First-principles data

Calculations on Ba₂Cu₃O₅ (Cmmm) with r2SCAN yield a distance to the next valence band of its spin of 0.32 eV.